Calculated properties

When La on Hf's site in a stack of amorphous HfO2 and amorphous SiO2 between TiN(001) electrodes with 1.7 more O per nm² (11.2 Å from the electrode's outer plane at interface 2 (with the amorphous SiO2) and 0.3 Å from the boundary between the oxides, in the amorphous HfO2, at a site bonded to 6 O, 8.6×10¹³ per cm²) is calculated with r²SCAN (remark: one site in one model; the charge is unsure), the q at EF of the electrode is -1 e.
We ran LAK on Al at Hf's lattice site in an m-HfO2(010) stack between Mo(110) electrodes (interface #1, 10.4 Å from the electrode's outermost atomic layer, in the monoclinic phase of HfO2, CN = 7 (O), 9.4×10¹³/cm²) (remark: one site in one model) and found that its q at EF of the electrode is -1 e, its Bader electrons gained by the electrode from the defect is -0.24 and its net Bader charge of the Al atom is 2.60 e.
When an O vacancy in a stack of amorphous HfO2 between W(110) electrodes (7.4 Å from the electrode's outer plane at interface 1, in the amorphous HfO2, at a site bonded to 3 Hf, 8.8×10¹³ per cm²) is calculated with r²SCAN (remark: one site in one model; only metastable here), the q at EF of the electrode is 2 e, the Bader electrons gained by the electrode from the defect is 0.70 and the shortest distance across the vacancy, Hf-Hf is 3.38 angstrom.
We ran LAK on V_O in an amorphous-HfO2 stack between TaN(001) electrodes (interface 2, a-HfO2 side, 5.7 Å from the electrode's surface plane, site bonded to 4 Hf, 8.0×10¹³ /cm²) (remark: one site in one model) and found that its q at EF of the electrode is 0.00 e and its Bader electrons gained by the electrode from the defect is -0.01.
When an O vacancy in a stack of amorphous HfO2 between Ti3AlC(001) electrodes (7.4 Å from the electrode's outer plane at interface 2, in the amorphous HfO2, at a site bonded to 3 Hf, 7.2×10¹³ per cm²) is calculated with LAK (remark: one site in one model), the q at EF of the electrode is 0.00 e and the Bader electrons gained by the electrode from the defect is 0.00.
We ran r²SCAN on an oxygen vacancy in a TiN(001)/m-ZrO2(010)/TiN(001) electrode stack (interface #2, 6.5 Å from the electrode's outermost atomic layer, in the monoclinic phase of ZrO2, CN = 3 (Zr), 9.2×10¹³/cm²) (remark: one site in one model) and found that its q at EF of the electrode is 0.00 e, its Bader electrons gained by the electrode from the defect is -0.01 and its shortest distance across the vacancy, Zr-Zr is 3.33 angstrom.
We ran HSE06 on N on O's site in a stack of amorphous HfO2 between TiN(001) electrodes with 5.2 more O per nm² (interface 1, a-HfO2 side, 9.5 Å from the electrode's surface plane, site bonded to 4 Hf, 8.6×10¹³ /cm²) (remark: one site in one model) and found that its q at EF of the electrode is -1 e, its Bader electrons gained by the electrode from the defect is -0.33, its shortest interatomic distance from the N atom to a bonded neighbor, Hf is 2.05 angstrom and its net Bader charge of the N atom is -1.77 e.
We ran HSE06 on V_O in an amorphous-Al2O3 stack between TaN(001) electrodes (interface 2, a-Al2O3 side, 8.8 Å from the electrode's surface plane, site bonded to 3 Al, 8.0×10¹³ /cm²) (remark: one site in one model; includes another atom's leaving its site) and found that its q at EF of the electrode is 0.00 e and its shortest distance across the vacancy, Al-Al is 2.68 angstrom.
When V_O in an amorphous-Al2O3 stack between TiN(001) electrodes (interface 1, a-Al2O3 side, 7.1 Å from the electrode's surface plane, site bonded to 3 Al, 8.6×10¹³ /cm²) is calculated with LAK (remark: one site in one model; another charge is nearly as low), the q at EF of the electrode is 0.00 e and the Bader electrons gained by the electrode from the defect is -0.09.
When V_O defect in a stack of a-ZrO2 sandwiched between Pt(111) electrodes (interface 1, a-ZrO2 side, 9.6 Å from the electrode's surface plane, site bonded to 4 Zr, 9.9×10¹³ /cm²) is calculated with LAK (remark: one site in one model; run without spin), the q at EF of the electrode is 2 e and the Bader electrons gained by the electrode from the defect is 0.80.
We ran r²SCAN on a vacancy on an O site in an Mo(110)/a-Al2O3/Mo(110) stack enriched by 6.2 O atoms per square nanometre (interface 2, a-Al2O3 side, 5.9 Å from the electrode's surface plane, site bonded to 3 Al, 8.9×10¹³ /cm²) (remark: one site in one model) and found that its q at EF of the electrode is 0.00 e and its shortest distance across the vacancy, Al-Al is 2.62 angstrom.
We ran LAK on the La_Si substitution in the Ru(0001)/amorphous SiO2/Ru(0001) sandwich containing 1.1 extra O per nm² (interface 1, a-SiO2 side, 8.6 Å from the electrode's surface plane, site bonded to 4 O, 10.5×10¹³ /cm²) (remark: one site in one model) and found that its q at EF of the electrode is -1 e, its Bader electrons gained by the electrode from the defect is -0.56 and its net Bader charge of the La atom is 2.22 e.
We ran HSE06 on V_O defect in a stack of a-HfO2 sandwiched between Pt(111) electrodes (interface 2, a-HfO2 side, 7.9 Å from the electrode's surface plane, site bonded to 3 Hf, 9.9×10¹³ /cm²) (remark: one site in one model; run without spin) and found that its q at EF of the electrode is 2 e, its Bader electrons gained by the electrode from the defect is 0.92 and its shortest distance across the vacancy, Hf-Hf is 3.43 angstrom.
We ran r²SCAN on interstitial O in a stack of orthorhombic Hf0.5Zr0.5O2 between TiN(111) electrodes with 5.6 more O per nm² (7.5 Å from the electrode's outer plane at interface 1, in the orthorhombic Hf0.5Zr0.5O2, 6.3×10¹³ per cm²) (remark: one site in one model; the oxide holds a little charge at the Fermi level) and found that its q at EF of the electrode is -2 e.
We ran LAK on interstitial O in a stack of orthorhombic Hf0.5Zr0.5O2 between W(001) electrodes with 6.0 more O per nm² (7.1 Å from the electrode's outer plane at interface 1, in the orthorhombic Hf0.5Zr0.5O2, 7.5×10¹³ per cm²) (remark: one site in one model; the defect moves or rebonds away from this site) and found that its q at EF of the electrode is -2 e, its Bader electrons gained by the electrode from the defect is -1.06 and its net Bader charge of the O atom is -1.37 e.
When interstitial H in a stack of amorphous Ta2O5 sandwiched between TiN(001) electrodes (distance 5.7 Å to the electrode's outermost atomic plane, interface 1, in the a-Ta2O5 layer, 8.6×10¹³ cm⁻²) is calculated with r²SCAN (remark: one site in one model; the oxide holds a little charge at the Fermi level), the q at EF of the electrode is -1 e.